Calculated properties

[HSE] Ga4NiPd3 (R3), gallium-site zinc (next to 6 Ga, 1 Ni and 6 Pd), 12.5% Zn: DOS near E_F (about ±0.4 eV) = 0.318 states/eV per atom
[GGA-PBEsol] NbVB (I4/mmm): C33 = 541.0 GPa, C44 = 149.8 GPa, ν_VRH = 0.269, polycrystalline P-wave velocity = 7.710 km s⁻¹, transverse wave speed c_T in a polycrystalline solid = 4.333 km s⁻¹, Debye temperature from elastic constants = 630.6 K
[r²SCAN] (010) La6PSb5 surface (C2/m), 20.3 Å film: calculated bandgap energy = 0.00 eV
[DFT-LDA] ScO (scandium monoxide) (R-3m), (11-20)-oriented surface, 13.1 Å film: work function = 2.41 eV
[GGA-PBEsol] C4Ta3Zr (Pmmm): DOS near E_F (about ±0.4 eV) = 0.316 states/eV per atom
[HSE] ScTa4Fe5 (P4/mmm): DOS near E_F (about ±0.2 eV) = 0.355 states/eV per atom, spin polarisation near the Fermi level = 52.18 %, largest atomic spin magnetic moment = 1.970 μB
[r2SCAN+D3(BJ)-ATM] Sb3AsS6 (P21/m), P substituting for S (site 3 of 6), 1 in 24: ΔE_sub = 1.40 eV
[HSE] (001) Ag2RaSe4Si surface (I222), 8.4 Å film: conduction band minimum below the vacuum level = 3.26 eV